Calculated properties

At the RPBE level, atomic F adsorbed on TiN(111), with a full layer of F in the places of the next N (adsorbate loading of 1.08 per nm²) (remark: an idealized termination; a bond of the surface opens) shows a d$_{min}$(F_ads-Ti_surf) of 2.03 Å.
According to RPBE, CH$_{3}$F adsorbed on the clean C54 TiSi$_{2}$(001) surface (coverage 0.64 × 10¹⁴ cm⁻², molecular state) (remark: the thin slab distorts; the surface is metastable, as it has a lower form) has a d$_{min}$(F_ads-Ti_surf) of 2.37 Å.